DFT results

1. Ca2Sb2O7 (Fd-3m): r²SCAN+rVV10 calculated direct band gap 0.65 eV